{"formula": "Fe2GaMoO6", "sg": "R3", "xc": "HSE06", "total magnetic moment per atom [Bohr magnetons per atom]": 0.7}